Calculated properties

crystal & space group & case & functional & remark & result \\
\hline
β-Si3N4(0001) with 6.0 OH and 6.0 NH per nm² & - & reaction O-H* + HfCl4 → O-HfCl3* + HCl, 1.50 nm² cell, gas at 10 Pa & transition-state theory on optB88-vdW//r²SCAN+rVV10 & not checked against measurements; the slab has a lower form & Arrhenius-form activation energy for release of the gaseous product from the surface at 250 °C 0.33 eV; log10 of the desorption rate constant of the gaseous product in s⁻¹ at 250 °C 11.5 \\
formation of the Se(NH2)⁺/Cl⁻ ion pair in electron collisions with free SeCl(NH2) molecules & - & - & B2GP-PLYP-D3(BJ)//ωB97X-D3(BJ) & not checked against measurements & 0 K thermochemical threshold energy 7.53 eV \\
silicon (111), monolayer hydrogen-terminated (one H per top Si atom), after 7.8 H per nm² are replaced by bromine & - & reaction H(surface) + HBr(g) → Br(surface) + H2(g), cell area 1.15 nm² & r²SCAN+rVV10 & this method missed its lab check on metals & mean energy change of the reaction on going from zero to this coverage -0.85 eV; average ΔE of reaction over the coverage range from 5.2 per nm² to the present coverage -0.75 eV \\
amorphous SiCN:H with a hydrogen content of 39 at.% (simulation cell Si36N22C28H54) & - & reaction Si-CH3 + H2S → Si-SH + CH4 of one molecule with one Si-CH3 bond, single typical site: bond length 1.87 Å, Si under attack with 1 H and 3 C neighbors, departing C with 3 H and 1 Si neighbors at 105°, 113° and 114° to the bond & PBE0-D3(BJ) on r²SCAN+rVV10 geometries & the glass is a bond-switching model & calculated zone-center band gap of the bare supercell before adding the molecule 5.46 eV; calculated Eg (supercell, Γ, pre-reaction complex) 5.47 eV; calculated Eg (supercell, Γ, product state) 5.47 eV \\
H-elimination step cyclo[CH2CH2CH2CH2CH]* → cyclo[CH2CH2CH2CHCH]* + H* on an Ru(10-15) slab & - & - & harmonic transition-state theory on optB88-vdW//rev-vdW-DF2 & the same calculation in rev-vdW-DF2 missed its lab check on barriers & decadic logarithm of the forward rate coefficient in s⁻¹ at 200 °C 12.7; decadic logarithm of the forward rate coefficient in s⁻¹ at 300 °C 12.8; decadic logarithm of the forward rate coefficient in s⁻¹ at 400 °C 12.8; log10 of the reverse rate coefficient in s⁻¹ per surface site at 300 °C, for unit coverages of the reacting species 7.4 \\
nickel monosilicide (NiSi) & #62 & Au in an interstitial position & optB86b-vdW on r²SCAN geometries & not checked against measurements; it pushes an atom of Ni off its site & dissolution energy of Au, referenced to bulk Au 2.17 eV \\
the reaction Al(C2H5)3Cl* → Al(C2H5)2Cl* + C2H5* on Al-terminated Al3Ti(110) & - & - & RPBE//rev-vdW-DF2 & an earlier saddle may be higher; only an estimate, as no saddle converged; further bonds break past the saddle & forward barrier Ea,fwd, referenced to the adsorbed reactant 0.39 eV \\
H-covered In0.5Ga0.5P(001)-2×2 & - & band of the wag of PH2 bonded to P (one mode per cell) at the reacting site after the step PH3(g) + H* → PH2* + H2(g) (at a surface P atom; with one H on each dimer), 1.3 nm² cell & r²SCAN+rVV10 & the product may have lower forms & ν̃_harm 716 cm-1; harmonic frequency ω of the deuterated analog (D for H) 534 cm-1 \\
N interstitial impurity inside a free-standing trigonal-prismatic (2H) MoTe2 monolayer & - & - & r²SCAN+rVV10 + SOC & the same atoms are lower as another defect; such values missed their lab check & E(+/0) - E_VBM 0.02 eV; E_CBM - E(+/0) 1.02 eV; (+1/0) transition level referenced to vacuum -4.93 eV; E(0/−) - E_VBM 1.31 eV; E_CBM - E(0/−) -0.27 eV; (0/-1) transition level referenced to vacuum -3.63 eV \\
clean (111) facet of Cu & - & reaction Ru(EtCp)2 → C14H17Ru* + H* (by C-H scission; Ru(EtCp)2 = bis(ethylcyclopentadienyl)ruthenium) at a full inhibitor layer of methanethiol (bound by MeSH → CH3S* + ½ H2; 6.1 per nm²), 1.48 nm² slab cell, gas phase at 10 Pa & transition-state theory on r²SCAN+rVV10 & not checked against measurements; an unconfirmed saddle; with estimated vibrations & Arrhenius activation energy for reaction from the adsorbed state (250 °C) 2.07 eV; log10 of the prefactor of the reaction from the adsorbed state in s⁻¹ at 250 °C 13.9; log10 of the rate constant from the adsorbed state in s⁻¹ at 250 °C -6.1; log10 of the reaction probability per impingement at T = 250 °C -18.1 \\
clean W(110) single-crystal surface & - & ordered monolayer of the carboxylic acid C12H24O2 (R-COOH → RCOO* + ½ H2, R = undecyl), 4.72 × 10¹⁴ molecules/cm², 1 per cell & rev-vdW-DF2 & this kind of calculation missed its lab check; such changes were mostly too negative & ΔWF upon coating -2.16 eV \\
cassiterite (stannic oxide) & - & Sb substitutional on Sn, charge state +1 & HSE & - & smallest eigenvalue of the on-site force-constant matrix of Sb 30.3 eV/Å²; intermediate principal value of the onsite force-constant tensor Φii of the antimony atom 34.1 eV/Å²; largest eigenvalue of the on-site force-constant matrix of Sb 45.0 eV/Å² \\
an isolated pair of neutral Ni and Rb atoms & - & lowest electronic state found, relative to the separate atoms & scalar-relativistic Hartree-Fock & not checked against measurements & interaction potential at an internuclear distance of 2 Å 4.593 eV; interaction potential at an internuclear distance of 2.2 Å 3.297 eV; interaction potential at an internuclear distance of 2.4 Å 2.489 eV \\
Ta(NH2)Cp(CO)3 adsorbed on N-terminated ε-TaN(10-11) & - & - & RPBE//rev-vdW-DF2 & the same calculation in rev-vdW-DF2 missed its lab check & formation energy (reference states: Ta(s), CH4(g), H2O(g), NH3(g), H2(g)) 9.94 eV \\
gas-phase reaction Al(N(CH3)2)2(CH3O) → AlH(N(CH3)2)(CH3O) + CH3NCH2 & - & - & optB88-vdW//PBE0-D3(BJ) & not checked against measurements & ΔH_rxn at 298 K 149.2 kJ mol⁻¹ \\
silicon-rich hydrogenated amorphous silicon nitride (SiN:H) with 13% H (modelled as Si52N56H16) & - & reaction Si-N + H2O → Si-OH + H-N of one molecule with one Si-N bond, at one 1.81 Å bond picked for a low product, with the attacked Si bonded to 1 H, 2 N and 1 Si, and the leaving N to 3 Si at angles of 107° and 133° to the bond, at the transition state & r²SCAN+rVV10 & the glass is a bond-switching model & Bader atomic charge Q of the attacked silicon centre 2.26 e; Bader charge on the leaving N atom -2.18 e; AIM charge on the oxygen atom from the reactant molecule -1.37 e; transferred-H Bader charge 0.59 e \\
amorphous In-Ga-Zn-O (In:Ga:Zn = 1:3:2) & - & O atom (bonded to 2 Ga and 1 Zn; 2.75 Å from the defect) at interstitial H (charge -1; as H on metal; nearest metals In at 1.8 Å, Ga at 2.7 Å, Ga at 2.7 Å, Zn at 2.8 Å and Zn at 2.9 Å) & HSE06 on r²SCAN geometries & such values missed their lab check; a learned potential made the glass; usually not the lowest form at this charge & C_Q(¹⁷O) 5.71 MHz \\
gas-phase ion-pair formation e⁻ + NMe2Pr → CH2NMe2⁺ + C2H5⁻ + e⁻ & - & parent molecule: N,N-dimethylpropylamine & B2GP-PLYP-D3(BJ)//ωB97X-D3(BJ) & not checked against measurements & 0 K thermochemical threshold energy 9.06 eV \\
amorphous HfO2 with 6.7 OH per nm² & - & methoxo(methyl)bis(methylcyclopentadienyl)hafnium adsorbed on a full inhibitor layer of bis(dimethylamino)dimethylsilane (bound by SiMe2(NMe2)2 + H* → SiC4H12N* + C2H7N; 1.7 per nm²), 1.19 nm² cell & transition-state theory on optB88-vdW//r²SCAN+rVV10 & not checked against measurements; one patch of a glass that a learned potential made; with estimated vibrations & log10 k_des (k_des in s⁻¹) for desorption of the intact molecule at 150 °C 8.5; log10 k_des (k_des in s⁻¹) for desorption of the intact molecule at 250 °C 10.4; log10 k_des (k_des in s⁻¹) for desorption of the intact molecule at 350 °C 11.8 \\
the aqueous cleavage of the Si-C bond of SiF3-CH3 (a cluster model of a low-k organosilicate) by F⁻ & - & 4 further explicit waters, etchant at 1 mol/L, an alternative to the lowest path found, associative path & LC-ωPBE-D3(BJ)/SMD//B3LYP-D4 & this method missed its lab check; a structure keeps a stray imaginary mode & overall free-energy barrier ΔG‡ (25 °C, largest climb from the reactants or any earlier minimum) 134.7 kJ mol⁻¹ \\
amorphous SiO2 surface bearing 4.1 OH groups per nm² & - & reaction O-H* + Ru(EtCp)(NC4H4) → O-Ru(NC4H4)* + EtCpH (Ru(EtCp)(NC4H4) = (ethylcyclopentadienyl)(pyrrolyl)ruthenium), supercell area of 1.45 nm² & rev-vdW-DF2//r²SCAN+rVV10 & r2SCAN+rVV10 missed its lab check on barriers; a lower path may exist; one patch of a glass that a learned potential made; the reference surface relaxed to a lower form; the slab has a lower form & ΔE‡ relative to the separated reactants 0.40 eV \\
amorphous In-Ga-Zn-O (In:Ga:Zn = 1:3:6) & - & Zn atom (bonded to 4 O; 2.38 Å from the defect) at interstitial H (charge +1; as a hydroxyl; nearest metals Ga at 2.4 Å, Zn at 2.4 Å, Ga at 2.6 Å, In at 2.9 Å and Ga at 3.1 Å) & LAK on r²SCAN geometries & such values missed their lab check; a learned potential made the glass & ⁶⁷Zn quadrupole coupling C_Q (eQV_zz/h) -22.6 MHz \\
the aqueous cleavage of the Si-N bond of Si(CH2SiH3)(OH)2-NHSiH3 (a cluster model of SiCN) by acid hydrolysis with H3O⁺ & - & 3 further explicit waters, etchant at 1 mol/L, an alternative to the lowest path found, associative path & PBE0-D3(BJ)/SMD//B3LYP-D4 & this method missed its lab check; ωB97M-V's Si-N barriers are far below those from measured etch rates & overall free-energy barrier ΔG‡ (25 °C, largest climb from the reactants or any earlier minimum) 45.3 kJ mol⁻¹ \\
Si0.5Ge0.5(100)(2×1)-H with all dimer atoms singly H-terminated & - & reaction Si-H* + Ti(OiPr)4 → Si-Ti(OiPr)3* + iPrOH (ligand exchange on a hydrogen-ended surface), surface supercell of 1.22 nm² & RPBE//r²SCAN+rVV10 & not checked against measurements; crowded by its periodic images; one random arrangement of the alloy & activation barrier from the adsorbed state 1.23 eV; ΔETS with reactants at infinite separation as reference 1.76 eV; reverse barrier from the adsorbed products 0.03 eV \\
the reaction MoCp(CO)2(NO)(g) + 2 O3(g) → Mo(s) + 3 CO2(g) + HCN(g) + 3 CO(g) + 2 H2(g) & - & - & optB88-vdW//rev-vdW-DF2 & this method missed its lab check, putting depositions too far uphill & ZPE-uncorrected reaction energy (electronic energies only) -11.85 eV; reaction free energy ΔG(T = 200 °C, pi = 1 bar for each gas) -16.33 eV; reaction free energy ΔG(T = 300 °C, pi = 1 bar for each gas) -17.16 eV; reaction free energy ΔG(T = 400 °C, pi = 1 bar for each gas) -17.99 eV \\
diamond-cubic Ge & Fd-3m & Se on Ge's site & r²SCAN with HSE06 band edges & an unsure finite-size correction; this method missed its lab check on levels & zero-phonon energy for hole capture at a centre of charge 0 0.52 eV \\
polar orthorhombic (Pca21) HfO2 with Ce on 6.25% of the cation sites & - & clamped to the polar phase's (001) plane at +2% biaxial strain, in its own lowest orientation, one quasi-random Hf30Ce2O64 cell & GGA-PBEsol & not checked against measurements & energy relative to the polar o-phase (Pca2_1) film -11.8 meV per formula unit \\
the gas-phase reaction PH2(tBu) + NH3 → PH(tBu)(NH2) + H2 & - & - & CCSD(T)//PBE0-D3(BJ) & not checked against measurements & heat of reaction at 298 K (ΔH, negative if exothermic) 21.7 kJ mol⁻¹ \\
freestanding (110)-oriented rutile GeO2 (P42/mnm) film 4 cation layers thick & - & 2 by 1 cell, each surface having taken up 5 H2O for every 36 Å² & r²SCAN+rVV10 & not checked against measurements & interlayer spacing between cation layers 1 and 2 (numbered from the surface, averaged over both faces) 3.116 Å; interlayer spacing between cation layers 2 and 3 (numbered from the surface, averaged over both faces) 3.115 Å \\
isolated Pt adatom on O-terminated TiN(111) (a full O monolayer in place of the next N layer) & - & - & RPBE & the same calculation in r2SCAN+rVV10 missed its lab check on metal adatoms; the adatom is metastable, as it's lower once it enters or rearranges the surface; an idealized termination & adatom adsorption energy E_ads (gas-phase atom as zero, negative if bound) -0.926 eV \\
InGaZnO4 (amorphous) & - & O atom (bonded to 2 In and 2 Zn; 3.70 Å from the defect) at an O vacancy (charge 0; the missing O was bonded to 1 In and 2 Zn; nearest metals Zn at 1.9 Å, In at 1.9 Å, Zn at 2.3 Å, Ga at 2.8 Å and Ga at 3.0 Å) & r²SCAN & not checked against measurements; a learned potential made the glass; with the core hole its sign may differ & O 1s XPS binding energy shift (initial-state approximation) referenced to the mean of all O sites in the defect-free film -0.30 eV; O 1s binding energy shift in the initial-state approximation, relative to the same atom without the defect -0.01 eV \\
reaction Rh(CH2CCH2)(CO)2* → Rh(CO)2* + CH2CCH2* on Si-terminated MnP-type RhSi(011) (axes b < a < c) & - & - & harmonic transition-state theory on rev-vdW-DF2 & this method missed its lab check on barriers & decadic logarithm of the forward rate coefficient in s⁻¹ at 200 °C 3.6; decadic logarithm of the forward rate coefficient in s⁻¹ at 300 °C 5.4; decadic logarithm of the forward rate coefficient in s⁻¹ at 400 °C 6.6; log10 of the reverse rate coefficient in s⁻¹ per surface site at 300 °C, for unit coverages of the reacting species 5.2 \\